DFT results

unsupported 7-cation-layer ZrO₂ (100) slab cleaved from the monoclinic P21/c phase, no adsorbates
functional: r2SCAN on r2SCAN+rVV10 geometries
remark: not checked against measurements
surface energy (mean of both faces): 1.95 J m⁻²
ΔE_tot w.r.t. the bulk P21/c phase: 482.0 meV per cation
vacuum-level difference ΔE_vac between the two sides (absolute value): 0.28 eV

self-supporting (100)-cut sheet of tetragonal anatase (I41/amd) TiO₂ made up of 8 layers of cations, (2×1) surface cell of 72 Å², 2 H₂O adsorbed per side
functional: one-shot HSE06 on r2SCAN+rVV10 orbitals and geometries
remark: the same calculation in r2SCAN+rVV10 missed its lab check
surface energy (mean of both faces, relative to the crystal and free H2O at 0 K): 0.33 J m⁻²
ΔE per adsorbed H₂O with respect to the clean film (negative when adsorption is favored): -0.806 eV

unsupported 3-cation-layer HfO₂ (100) slab cleaved from the monoclinic P21/c phase, no adsorbates
functional: r2SCAN on r2SCAN+rVV10 geometries
remark: not checked against measurements; it may have no barrier to the lower form; only metastable
surface energy (mean of both faces): 2.31 J m⁻²
ΔE_tot w.r.t. the bulk P21/c phase: 1310.1 meV per cation
vacuum-level difference ΔE_vac between the two sides (absolute value): 1.14 eV

free-standing (010) slab of polar orthorhombic (Pca21) Hf₀.₅Zr₀.₅O₂ with 6 cation layers, polarization along c, alternating Hf/Zr cation planes, 27 Å² surface cell with 1 O added per face in a peroxo configuration
functional: one-shot HSE06 on r2SCAN+rVV10 orbitals and geometries
remark: not checked against measurements
surface energy (mean of both faces, relative to the crystal and free O2 at 0 K): 1.98 J m⁻²
formation energy relative to monoclinic P21/c bulk and gas-phase O₂ at 0 K: 613.5 meV per cation
parent-crystal ΔE vs. bulk monoclinic (P21/c): 66.1 meV per cation
adsorption energy per O atom as peroxide, relative to the bare film and O₂ (negative if favorable): 0.246 eV
change in ionization potential relative to the bare film (from the bulk VBM, averaged over both surfaces): -0.01 eV